| Compound | Space group | Case | Theory | Result | experiment |
|---|---|---|---|---|---|
| orthorhombic Zn2Be2Se3Te | Pmm2 | - | DFT-PBE | arithmetic mean of the Voigt and Reuss shear moduli 34.65 GPa; Young's modulus (Voigt–Reuss–Hill average) 87.36 GPa; maximum zone-centre vibrational frequency of the computational cell 491.7 cm^-1; Poisson's ratio (Hill) 0.261; aggregate compressional wave velocity VP 4.670 km/s; speed of sound (shear waves, polycrystal) 2.657 km/s | - |
| rock-salt LaO | Fm-3m | - | AM05 | electronic DOS in a window of about ±0.4 eV centered on the Fermi energy 0.439 states/eV per atom | - |
| orthorhombic HInO2 | Pmn21 | neutral O vacancy defect (VO) (site 2 of 2), relative to the pure elements, supercell of 32 atoms | SevenNet-l3i5+D3(BJ) (machine-learned potential) | energy of formation 4.41 eV | - |
| monoclinic Sb2SSeTe | P21/m | - | DFT-PBE | formation enthalpy -0.23 eV/atom | - |
| fluorite-type CuAl2 | - | (110) surface, 10.1 Å thick film | MACE-MPA-0 (machine-learned potential) | specific surface energy 1.14 J/m^2 | - |
| hcp Cu | P63/mmc | - | DFT-r2SCAN | a 2.534 Å; c-axis lattice parameter 4.135 Å; ρ 9.182 g/cm3; average distance from each atom to its closest neighbor 2.532 Å; smallest interatomic separation 2.532 Å | Cu (Fm-3m): density 8933 kg/m³ |
| trigonal Hf3SSe5 | P3m1 | - | rVV10 | theoretical maximum gap around the Fermi energy 0.428 eV; theoretical E_LUMO − E_HOMO 0.428 eV | - |
| triclinic Si6BiGe5 | P1 | two solute atoms far from each other | MACE-MPA-0 (machine-learned potential) | pair interaction energy (negative = attractive) -0.269 eV | - |